- tetragonal La2CeZr2W3N12 (space group I41/acd): a learned potential, quasi-harmonic to first order, on a structure that the potential relaxed and DFT didn't mean linear thermal expansivity at 300 K calculated with a machine-learned force field (MLFF) 6.2 ppm/K, average linear CTE (300–1000 K, MLIP) 7.1 ppm/K, mean Grüneisen constant at 300 K using a machine-learned force field 1.42, (∂P/∂T)_V at 300 K from a machine-learned interatomic potential 3.11 MPa/K, αa(300 K) from a machine-learned interatomic potential 6.4 ppm/K, coefficient of thermal expansion in the b direction at 300 K calculated with a machine learning interatomic potential 6.4 ppm/K
- Be2SiO4 (space group R-3): a learned potential, quasi-harmonic to first order, on a structure that the potential relaxed and DFT didn't mean linear thermal expansivity at 300 K calculated with a machine-learned force field (MLFF) 2.8 ppm/K, average linear CTE (300–1000 K, MLIP) 5.3 ppm/K, mean Grüneisen constant at 300 K using a machine-learned force field 0.62, (∂P/∂T)_V at 300 K from a machine-learned interatomic potential 1.58 MPa/K, αa(300 K) from a machine-learned interatomic potential 2.5 ppm/K, coefficient of thermal expansion in the b direction at 300 K calculated with a machine learning interatomic potential 2.5 ppm/K; vs experiment: linear thermal expansion coefficient 6.4 10⁻⁶/K (phenacite), Grüneisen parameter 1.02 (phenacite, high-temperature limit, thermal expansion), linear thermal expansion coefficient 5.2 10⁻⁶/K (phenakite, in the basal plane, mean up to 690 C)
- cubic La4NiGa6Al6 (space group Im-3m): a learned potential, quasi-harmonic to first order, on a structure that the potential relaxed and DFT didn't mean linear thermal expansivity at 300 K calculated with a machine-learned force field (MLFF) 14.6 ppm/K, average linear CTE (300–1000 K, MLIP) 15.2 ppm/K, mean Grüneisen constant at 300 K using a machine-learned force field 1.71, (∂P/∂T)_V at 300 K from a machine-learned interatomic potential 3.30 MPa/K, αa(300 K) from a machine-learned interatomic potential 14.6 ppm/K, coefficient of thermal expansion in the b direction at 300 K calculated with a machine learning interatomic potential 14.6 ppm/K
- Li6Ni3In5GaO15 (space group C2/c): a learned potential, quasi-harmonic to first order, on a structure that the potential relaxed and DFT didn't mean linear thermal expansivity at 300 K calculated with a machine-learned force field (MLFF) 13.5 ppm/K, average linear CTE (300–1000 K, MLIP) 15.4 ppm/K, mean Grüneisen constant at 300 K using a machine-learned force field 1.62, (∂P/∂T)_V at 300 K from a machine-learned interatomic potential 5.34 MPa/K
- tetragonal MnAl2Te4 (space group I-4): a learned potential, quasi-harmonic to first order, on a structure that the potential relaxed and DFT didn't mean linear thermal expansivity at 300 K calculated with a machine-learned force field (MLFF) 7.0 ppm/K, average linear CTE (300–1000 K, MLIP) 7.4 ppm/K, mean Grüneisen constant at 300 K using a machine-learned force field 0.56, (∂P/∂T)_V at 300 K from a machine-learned interatomic potential 0.70 MPa/K, αa(300 K) from a machine-learned interatomic potential 9.5 ppm/K, coefficient of thermal expansion in the b direction at 300 K calculated with a machine learning interatomic potential 9.5 ppm/K
- Ba2SrMoO6 (space group P21/c): a learned potential, quasi-harmonic to first order, on a structure that the potential relaxed and DFT didn't mean linear thermal expansivity at 300 K calculated with a machine-learned force field (MLFF) 7.3 ppm/K, average linear CTE (300–1000 K, MLIP) 8.3 ppm/K, mean Grüneisen constant at 300 K using a machine-learned force field 1.14, (∂P/∂T)_V at 300 K from a machine-learned interatomic potential 2.51 MPa/K